DFT results

1. Fr₃LaSb₂O₆ in P3̄m1, no. 164: r²SCAN nearest neighbours (Sb–O) 1.95 Å, nearest neighbours (La–O) 2.44 Å, nearest neighbours (Fr–O) 3.24 Å
2. ytterbium zirconium fluoride (YbZr₂F₁₁) in Ibam, no. 72: r²SCAN nearest neighbours (Zr–F) 2.04 Å, nearest neighbours (Yb–F) 2.24 Å
3. Na3Ga3VO8 in C2/m: r2SCAN+U nearest neighbours (V–O) 1.89 Å, nearest neighbours (Ga–O) 1.99 Å, nearest neighbours (Na–O) 2.35 Å
4. BaYPt2P2 in P-3m1: r²SCAN nearest neighbours (Pt–P) 2.40 Å, nearest neighbours (Y–Pt) 3.05 Å, nearest neighbours (Ba–P) 3.39 Å
5. MgCuSi₂As₄ in I4̄, no. 82: r²SCAN nearest neighbours (Si–As) 2.36 Å, nearest neighbours (Cu–As) 2.40 Å, nearest neighbours (Mg–As) 2.59 Å
6. CrPdPt₃ intermetallic in C2/m, no. 12: r²SCAN nearest neighbours (Cr–Pt) 2.66 Å, nearest neighbours (Pt–Pt) 2.66 Å, nearest neighbours (Cr–Pd) 2.71 Å
7. ordered BaTe₀.₅Se₁.₅ in Immm, no. 71: r2SCAN+rVV10 nearest neighbours (Te–Se) 2.69 Å, nearest neighbours (Ba–Se) 3.21 Å
8. CaIrGa₃Al intermetallic in Pmma, no. 51: r²SCAN nearest neighbours (Ir–Al) 2.36 Å, nearest neighbours (Ir–Ga) 2.62 Å, nearest neighbours (Ca–Ir) 2.93 Å
9. AgSeS in P2/m, no. 10: r²SCAN nearest neighbours (S–S) 2.02 Å, nearest neighbours (Se–Se) 2.30 Å, nearest neighbours (Ag–Se) 2.69 Å
10. scandium iron boride (ScFe₄B₂) in Cmmm, no. 65: r²SCAN nearest neighbours (B–B) 1.78 Å, nearest neighbours (Fe–B) 2.12 Å, nearest neighbours (Sc–B) 2.56 Å
11. Rb2Pt(CO3)2 in C2/m: r²SCAN nearest neighbours (C–O) 1.24 Å, nearest neighbours (Pt–O) 2.03 Å, nearest neighbours (Rb–O) 2.86 Å
12. ordered BaSe₀.₇₅S₀.₂₅ in Cmmm, no. 65: r2SCAN+rVV10 nearest neighbours (Ba–S) 3.24 Å, nearest neighbours (Ba–Se) 3.28 Å
13. Eu2GeS4 in P21/m: r²SCAN nearest neighbours (Ge–S) 2.21 Å, nearest neighbours (Eu–S) 2.94 Å
14. NaPr₃Ge₄O₁₃ in P1̄, no. 2: r²SCAN nearest neighbours (Ge–O) 1.70 Å, nearest neighbours (Pr–O) 2.29 Å, nearest neighbours (Na–O) 2.32 Å
15. SrCa2CoF8 in P2/m: r2SCAN+U nearest neighbours (Co–F) 2.17 Å, nearest neighbours (Ca–F) 2.30 Å, nearest neighbours (Sr–F) 2.40 Å
16. lanthanum palladium platinum arsenide (La₂Pd₃PtAs₄) in P4̄m2, no. 115: r²SCAN nearest neighbours (Pd–As) 2.48 Å, nearest neighbours (Pt–As) 2.58 Å, nearest neighbours (La–Pd) 3.32 Å
17. Cs₂RhBr₂Cl₄ in I4/mmm, no. 139: r2SCAN+rVV10 nearest neighbours (Rh–Cl) 2.34 Å, nearest neighbours (Rh–Br) 2.46 Å, nearest neighbours (Cs–Cl) 3.57 Å
18. Ag₃SeF in P2₁/c, no. 14: r²SCAN nearest neighbours (Ag–F) 2.26 Å, nearest neighbours (Ag–Se) 2.60 Å
19. ordered Zr₀.₅Ti₀.₅S₂ in P3̄m1, no. 164: r2SCAN+rVV10 nearest neighbours (Ti–S) 2.45 Å, nearest neighbours (Zr–S) 2.54 Å
20. ReTe₂Cl₄ in I4̄, no. 82: r2SCAN+rVV10 nearest neighbours (Te–Cl) 2.36 Å, nearest neighbours (Re–Cl) 2.50 Å, nearest neighbours (Re–Te) 2.60 Å
21. Li6NI2Br in I4/m: r²SCAN nearest neighbours (Li–N) 1.92 Å, nearest neighbours (Li–Br) 2.72 Å, nearest neighbours (Li–I) 2.98 Å
22. EuSnBr4 in R-3m: r2SCAN+rVV10 nearest neighbours (Eu–Br) 3.00 Å, nearest neighbours (Sn–Br) 3.00 Å
23. barium manganese bromide (BaMnBr₆) in C2/c, no. 15: r2SCAN+U+rVV10 nearest neighbours (Mn–Br) 2.47 Å, nearest neighbours (Ba–Br) 3.29 Å
24. Ba₄Ag₂Au intermetallic in C2/m, no. 12: r²SCAN nearest neighbours (Ag–Ag) 2.92 Å, nearest neighbours (Ba–Au) 3.28 Å
25. Ti₂CrIr intermetallic in Fm3̄m, no. 225: r²SCAN nearest neighbours (Ti–Cr) 2.66 Å, nearest neighbours (Ti–Ir) 2.66 Å
26. Sc₄Nb₂C₃Bi₃ in C2/c, no. 15: r²SCAN nearest neighbours (Nb–C) 2.18 Å, nearest neighbours (Sc–C) 2.30 Å, nearest neighbours (Sc–Bi) 3.09 Å
27. Ca2NiAu in Amm2: r²SCAN nearest neighbours (Ni–Au) 2.55 Å, nearest neighbours (Ca–Ni) 3.03 Å, nearest neighbours (Ca–Au) 3.04 Å
28. calcium platinum silicide (Ca₃Pt₇Si₂) in R3̄m, no. 166: r²SCAN nearest neighbours (Pt–Si) 2.39 Å, nearest neighbours (Pt–Pt) 2.76 Å, nearest neighbours (Ca–Si) 3.20 Å, nearest neighbours (Ca–Pt) 3.23 Å
29. iridium indium boride (Ir₂InB₂) in I4/mmm, no. 139: r²SCAN nearest neighbours (B–B) 2.08 Å, nearest neighbours (Ir–B) 2.14 Å, nearest neighbours (In–In) 2.95 Å
30. ZrCrRuAl intermetallic in F4̄3m, no. 216: r²SCAN nearest neighbours (Cr–Al) 2.73 Å, nearest neighbours (Zr–Cr) 2.73 Å, nearest neighbours (Zr–Ru) 2.73 Å
31. NiIn3 in Cmcm: r²SCAN nearest neighbours (Ni–In) 2.70 Å
32. ullmannite-type BiIrS: r²SCAN nearest neighbours (Ir–S) 2.46 Å, nearest neighbours (Bi–S) 2.64 Å